Computed values

According to RPBE on r2SCAN geometries, one impact of a neutral 25 eV Br atom on rearranged a-Si3N4 + F + NH system (normal incidence, impact parameter 1.77 Å to H (0.7 Å above the top) and 1.30 Å to N (at the top), slab at 0 K) (remark: not checked against measurements; a longer run might end differently; one trajectory, not a mean; a learned potential made the glass) has a lasting energy change (of the relaxed slab holding the Br and whatever left it, at rest, over the untouched slab and the free projectile) of -0.40 eV.

At the PBEsol on r2SCAN geometries level, one impact of a neutral 5 eV Cl atom on adsorbate-free monoclinic HfO2(-111) (incidence along the surface normal, lateral distance 0.80 Å to the O atom 1.2 Å below the top and 1.59 Å to the Hf atom 1.2 Å below the top, slab temperature 0 K) (remark: not checked against measurements; one trajectory, not a mean) shows a lasting energy change (of the relaxed slab holding the Cl and whatever left it, at rest, over the untouched slab and the free projectile) of -1.58 eV.